1. zinc-blende gallium monoarsenide, defect pair of an As-on-Ga antisite defect and a substitutional O impurity at the As site (As_Ga–O_As), Cs-symmetric defect, net charge -1: RPBE at r²SCAN's lattice (remark: may depend on the cell's size and k-points) mean distance from O to 2 Ga neighbours (for the defect's O) 1.922 Å